Q: What does HSE06-D3(BJ)//r2SCAN+rVV10 give for the reaction O-H* + Pt(MeCp)Me3 → O-Pt(MeCp)Me2* + CH4 (first ligand exchange) on α-Al<sub>2</sub>O<sub>3</sub>(0001) bearing 15.3 bridging OH per nm² (hydroxylated) (in-plane supercell area of 1.37 nm²) (remark: not checked against measurements)?
A: The reactant adsorption energy (negative if bound) is -0.89 eV, the reaction energy from separated reactants to separated products is -0.43 eV, the E<sub>rxn</sub> at the preferred site among those considered (non-interacting reactants to non-interacting products) is -1.03 eV, the E(adsorbed products before desorption) − E(separated reactants) is -0.65 eV and the desorption energy of the gaseous byproduct is 0.23 eV.

Task: estimate the r2SCAN+rVV10 result for the reaction NH3 → NH2* + H* (dissociative adsorption) on InP(110) clean surface (A = 1.47 nm² per surface cell) (remark: not checked against measurements).
Answer: adsorption energy before reaction (negative if bound) -1.27 eV, reaction energy from separated reactants to product 0.50 eV and reaction energy ΔE, separated reactants → product, at the most favorable site found -0.17 eV

Task: estimate the ωB97M-V//r2SCAN+rVV10 result for the reaction O-H* + Ti(OiPr)4 → O-Ti(OiPr)3* + iPrOH (first ligand exchange) on hydroxylated wurtzite ZnO(0001), with 5.6 bridging OH per nm² (1.08 nm² cell) (remark: not checked against measurements; the polar slab has an unscreened field).
Answer: adsorption energy before reaction (negative if bound) -2.67 eV, reaction energy from separated reactants to separated products -1.82 eV, energy of reaction from isolated reactants to adsorbed products, before any product desorbs -2.06 eV and desorption energy E<sub>des</sub> (gaseous product) 0.24 eV

Task: estimate the r2SCAN+rVV10 result for the reaction O-W(NtBu)2(NMe2)* + H2S → O-W(NtBu)2(SH)* + HNMe2 (co-reactant's ligand exchange; following O-H* + W(NtBu)2(NMe2)2 → O-W(NtBu)2(NMe2)* + HNMe2; the grafted W is bonded to one O of the surface) on hydroxylated α-cristobalite SiO<sub>2</sub>(101) (single silanols, 4.9 OH/nm²) (in-plane supercell area of 1.63 nm²) (remark: not checked against measurements).
Answer: reactant adsorption energy (negative if bound) -0.51 eV, reaction energy from separated reactants to separated products -0.06 eV, E(adsorbed products before desorption) − E(separated reactants) -0.86 eV and desorption energy of the gaseous byproduct 0.80 eV

Task: estimate the RPBE//r2SCAN+rVV10 result for the etch step H2O2(g) → H2O (near the surface, with no covalent bond to it) + O (on the site's own Si and its neighbour Si), with the surface's Si-Si (the named bond) parted (the first reaction of H2O2 near the Si-Si chain bond of (*Si)(*SiH)2SiH) on slab of Si(110) whose top-layer atoms are each capped with one H (simulation cell of 1.25 nm²) (remark: not checked against measurements).
Answer: reactant adsorption energy (negative if bound) 0.08 eV and product energy relative to the separated reactants -3.99 eV

Task: estimate the HSE06-D3(BJ)//r2SCAN+rVV10 result for the ligand transfer F* + HI → I* + HF, which hands I to a top Hf atom (originally bonded to 6 F) on a-HfF<sub>4</sub> (surface area of 1.39 nm² per cell) (remark: not checked against measurements; one site of one small amorphous model).
Answer: adsorption energy before reaction (negative if bound) -0.48 eV, reaction energy from the separated reactants to the separated products 0.15 eV, energy of reaction from the isolated reactants to the adsorbed products, without desorption -0.20 eV and desorption energy of the product molecule 0.35 eV

Task: estimate the r2SCAN+rVV10 result for the etch step CH3F(g) → CH3 (near the surface, with no covalent bond to it) + F (on 2 Mo) (CH3F breaking its C-F bond) on 1L MoS<sub>2</sub> with a top-layer S vacancy concentration of 1/16 (simulation cell of 1.40 nm²) (remark: not checked against measurements).
Answer: reactant adsorption energy (negative if bound) -0.25 eV and product energy relative to the separated reactants 0.14 eV

Q: What does rev-vdW-DF2//r2SCAN+rVV10 give for the reaction B2H6(g) → BH3* + BH3(g) (dissociative adsorption) at the two atoms of one dimer (bare Ge and bare Ge) on otherwise H-covered Ge (001)-2×1 surface with +1.5% in-plane lattice strain (A = 2.64 nm² per surface cell) (remark: not checked against measurements)?
A: The adsorption energy before reaction (negative if bound) is -0.28 eV, the reaction energy from separated reactants to separated products is 1.07 eV and the energy change from the separated reactants to the separated products, at the energetically preferred site found is 0.79 eV.

Task: estimate the HSE06-D3(BJ)//r2SCAN+rVV10 result for the reaction CBr4(g) → CBr3* + Br* (dissociative adsorption) at the two atoms of one dimer (bare As and bare As) on clean GaAs(001)-β2(2×4) (the dimer is a top one, 2.55 nm² cell) (remark: not checked against measurements; the adsorbed state is at another site).
Answer: adsorption energy before reaction (negative if bound) -0.94 eV

Q: What does RPBE//r2SCAN+rVV10 give for the reaction OH* + H2S → SH* + H2O (surface group's replacement) on hydroxylated β-Ga<sub>2</sub>O<sub>3</sub>(010) surface (5.8 terminal OH nm⁻², 5.8 bridging OH nm⁻²) (A = 1.37 nm² per surface cell) (remark: not checked against measurements)?
A: The adsorption energy before reaction (negative if bound) is 0.12 eV, the reaction energy from separated reactants to separated products is -0.09 eV, the energy of reaction from isolated reactants to adsorbed products, before any product desorbs is 0.12 eV and the desorption energy E<sub>des</sub> (gaseous product) is -0.21 eV.

Q: What does rev-vdW-DF2//r2SCAN+rVV10 give for the ligand transfer Cl* + Al(CH3)3 → CH3* + AlCl(CH3)2, which hands CH3 to the added Co atom (originally bonded to 4 Cl) on CoCl2(10-14) with one added CoCl2 unit (1.49 nm² cell) (remark: not checked against measurements)?
A: The adsorption energy before reaction (negative if bound) is -1.25 eV and the reaction energy from the separated reactants to the separated products is -0.06 eV.

Task: estimate the HSE06-D3(BJ)//r2SCAN+rVV10 result for the reaction N-H* + SnMe(NMe2)3 → N-SnMe(NMe2)2* + HNMe2 (first ligand exchange) on (0001) face of β-Si<sub>3</sub>N<sub>4</sub> bearing 6.0 NH<sub>2</sub> and 6.0 NH per 100 Å² (in-plane supercell area of 1.50 nm²) (remark: not checked against measurements).
Answer: reactant adsorption energy (negative if bound) -0.79 eV, reaction energy from separated reactants to separated products -0.75 eV, E<sub>rxn</sub> at the preferred site among those considered (non-interacting reactants to non-interacting products) -0.89 eV, E(adsorbed products before desorption) − E(separated reactants) -1.21 eV and desorption energy of the gaseous byproduct 0.46 eV

Task: estimate the HSE06-D3(BJ)//r2SCAN+rVV10 result for the reaction H2O(g) → OH* + H* (dissociative adsorption) at two neighbouring top atoms (bare C and bare C) on otherwise H-covered 4H-SiC(000-1) (0.98 nm² cell) (remark: not checked against measurements).
Answer: adsorption energy before reaction (negative if bound) -0.31 eV and reaction energy from separated reactants to product -2.84 eV

Task: estimate the RPBE//r2SCAN+rVV10 result for the reaction O-H* + SiH2I2 → O-SiH2I* + HI (first ligand exchange) on amorphous InGaZnO<sub>4</sub> with a surface OH density of 6.9 nm⁻² (in-plane supercell area of 1.16 nm²) (remark: not checked against measurements; one patch of a glass that a learned potential made).
Answer: reactant adsorption energy (negative if bound) 0.19 eV, reaction energy from separated reactants to separated products -0.37 eV, E(adsorbed products before desorption) − E(separated reactants) 0.00 eV and desorption energy of the gaseous byproduct -0.37 eV

Task: estimate the rev-vdW-DF2//r2SCAN+rVV10 result for the etch step CF3I(g) → CF3 (near the surface, with no covalent bond to it) + I (on 2 Ni) (CF3I breaking its C-I bond) on bare NiO(100) (1.38 nm² cell) (remark: not checked against measurements; no Hubbard U).
Answer: adsorption energy before reaction (negative if bound) -0.53 eV

Task: estimate the RPBE//r2SCAN+rVV10 result for the reaction GaCl3(g) + NH2* → NH(GaCl2)* + HCl(g) (exchange with a surface group; the two bonds swap partners) at a surface Al atom on otherwise adsorbate-free AlN(10-10) surface (H on an adjacent N, 1.23 nm² surface cell) (remark: not checked against measurements; the reference surface relaxed to a lower form; the surface rearranged as it relaxed).
Answer: adsorption energy before reaction (negative if bound) -2.32 eV and reaction energy from separated reactants to separated products -0.37 eV

Q: What does rev-vdW-DF2//r2SCAN+rVV10 give for the ligand transfer F* + AlCl(CH3)2 → CH3* + AlFCl(CH3), which hands CH3 to a top Al atom (originally bonded to 6 F; already with 1 CH3 in place of as many F) on α-AlF3(01-12) at its sixfold site (1.92 nm² cell) (remark: not checked against measurements)?
A: The adsorption energy before reaction (negative if bound) is -1.87 eV, the energy of reaction from the isolated reactants to the adsorbed products, without desorption is -0.30 eV and the energy of the separated products relative to the separated reactants, in the most stable surface configuration found is 1.00 eV.

Q: What does HSE06-D3(BJ)//r2SCAN+rVV10 give for the ligand transfer O* + CH3COCl → O-CO(CH3)* + Cl*, which hands Cl to a top Hf atom (originally bonded to 6 O) on adsorbate-free m-HfO<sub>2</sub>(-111) (surface area of 1.31 nm² per cell) (remark: not checked against measurements)?
A: The adsorption energy before reaction (negative if bound) is -1.09 eV and the reaction energy relative to the separated reactants is -3.06 eV.

Q: What does ωB97M-V//r2SCAN+rVV10 with a CCSD(T) cluster correction give for the reaction O-H* + ZnEt2 → O-ZnEt* + C2H6 (first ligand exchange) on Si0.5Ge0.5(100), with OH on each dimer's Si and H on its Ge, on alternate sides of the row (1.22 nm² cell) (remark: not checked against measurements; one random arrangement of the alloy)?
A: The adsorption energy before reaction (negative if bound) is -0.84 eV, the reaction energy from separated reactants to separated products is -1.43 eV, the energy of reaction from isolated reactants to adsorbed products, before any product desorbs is -1.71 eV and the desorption energy E<sub>des</sub> (gaseous product) is 0.28 eV.

Task: estimate the HSE06-D3(BJ)//r2SCAN+rVV10 result for the ligand transfer F* + AlCl(CH3)2 → CH3* + AlFCl(CH3), which hands CH3 to a top Zr atom (originally bonded to 6 F; already with 1 CH3 in place of as many F) on β-ZrF<sub>4</sub> (100) surface (surface area of 1.54 nm² per cell) (remark: not checked against measurements).
Answer: adsorption energy before reaction (negative if bound) -1.69 eV, energy of reaction from the isolated reactants to the adsorbed products, without desorption -0.62 eV and energy of the separated products relative to the separated reactants, in the most stable surface configuration found 0.60 eV

Task: estimate the rev-vdW-DF2//r2SCAN+rVV10 result for the reaction BH3 → BH2* + H* (dissociative adsorption) on adsorbate-free Ta(110) (A = 1.23 nm² per surface cell) (remark: not checked against measurements).
Answer: adsorption energy before reaction (negative if bound) -2.78 eV, reaction energy from separated reactants to product -3.21 eV and reaction energy ΔE, separated reactants → product, at the most favorable site found -3.40 eV

Q: What does HSE06-D3(BJ)//r2SCAN+rVV10 give for the ligand transfer F* + AlCl(CH3)2 → Cl* + AlF(CH3)2, which hands Cl to a top Sc atom (originally bonded to 6 F) on sixfold-coordinated site on ScF<sub>3</sub>(100) (surface area of 1.62 nm² per cell) (remark: not checked against measurements)?
A: The adsorption energy before reaction (negative if bound) is -2.24 eV, the reaction energy from the separated reactants to the separated products is -0.10 eV, the energy of reaction from the isolated reactants to the adsorbed products, without desorption is -2.58 eV and the desorption energy of the product molecule is 2.48 eV.

Q: What does HSE06-D3(BJ)//r2SCAN+rVV10 give for the ligand transfer F* + AlCl(CH3)2 → Cl* + AlF(CH3)2, which hands Cl to a top Pb atom (originally bonded to 7 F) on β-PbF2(111) (1.35 nm² cell) (remark: not checked against measurements)?
A: The adsorption energy before reaction (negative if bound) is -2.05 eV.

Q: What does HSE06-D3(BJ)//r2SCAN+rVV10 give for the etch step SOCl2(g) → Cl (on 1 Ga) + SOCl (on 1 P) (SOCl2 breaking its S-Cl bond) on bare GaP(110) (1.25 nm² cell) (remark: not checked against measurements)?
A: The adsorption energy before reaction (negative if bound) is -0.85 eV and the reaction energy relative to the separated reactants is -1.93 eV.